Computed values

We ran r2SCAN on AgCNH2S2 [I-42d, tetragonal] and found that its refractive index n_⊥ for polarisation normal to c is 2.284 and its index of refraction for c-polarized light is 2.158.
When YRh3B2 [P6/mmm] is calculated with r2SCAN, the a-axis resistivity at 300 K is 77 μΩ-cm and the c-axis resistivity at 300 K is 14 μΩ-cm.
We ran r2SCAN and r2SCAN+rVV10 on Sr2Sb2O2Te3 [C2/m, monoclinic] and found that its static ε_r is 79.
When CrHoTeO6 [P-31c, trigonal] is calculated with r2SCAN+U, the root-mean-square displacement of Ho along one axis at 0 K is 0.031 Å, the root-mean-square displacement of Cr along one axis at 0 K is 0.036 Å, the root-mean-square displacement of Te along one axis at 0 K is 0.028 Å and the root-mean-square displacement of O along one axis at 0 K is 0.053 Å.
We ran r2SCAN on BaGe4O9 [P321, trigonal] and found that its vibrational free energy at 50 K is 75 meV/atom, its vibrational free energy at 100 K is 73 meV/atom, its vibrational free energy at 200 K is 64 meV/atom, its vibrational free energy at 298 K is 48 meV/atom, its vibrational free energy at 600 K is -35 meV/atom and its vibrational free energy at 1000 K is -199 meV/atom.
When ScYOSe2 [P4/nmm, tetragonal] is calculated with r2SCAN, the root-mean-square displacement of Y along one axis at 0 K is 0.038 Å, the root-mean-square displacement of Sc along one axis at 0 K is 0.048 Å, the root-mean-square displacement of O along one axis at 0 K is 0.054 Å and the root-mean-square displacement of Se along one axis at 0 K is 0.045 Å.
We ran r2SCAN+U on NiP2O6 [C2/c, monoclinic] and found that its Ni-projected ⟨ω_ph⟩ is 223 1/cm, its P-projected ⟨ω_ph⟩ is 641 1/cm and its O-projected ⟨ω_ph⟩ is 545 1/cm.
When TcCl3 [C2/m] is calculated with r2SCAN+rVV10 (remark: without LO-TO splitting), the top zone-centre optical mode is 379 1/cm.